Calculated properties

- AlCu3P2 [Pmm2]: r2SCAN+rVV10 density 5.07 g/cm³, energy above competing phases 25 meV/atom, cohesive energy 4.15 eV/atom, states at Fermi level 0.25 per eV per atom
- VMnMg2O4 [R-3m]: r2SCAN+U net magnetic moment 0.00 μB/atom